Formula & System & Theory & Remark & Result \\
\hline
gaseous ZnPh2 & name: diphenylzinc & B2GP-PLYP-D3(BJ)//ωB97X-D3(BJ) & not checked against measurements; the ion is at best metastable & EA_adiab -0.05 eV; vertical detachment energy (VDE) of the anion 0.90 eV \\
aqueous-phase ligand exchange [Cu(H$_{2}$O)$_{6}$]²⁺ + CH$_{2}$N$_{5}$⁻ → [Cu(CH$_{2}$N$_{5}$)(H$_{2}$O)$_{5}$]⁺ + H$_{2}$O & ligand, in any protonation state: 5-aminotetrazolate & r2SCAN-D4/SMD//B3LYP-D4 with 12 explicit outer waters & the same calculation in ωB97M-V/SMD missed its lab check; the method's mean absolute error on like measurements is 1.9 log units; a structure keeps a stray imaginary mode & log10 K$_{assoc}$ at T = 25 °C 6.0 \\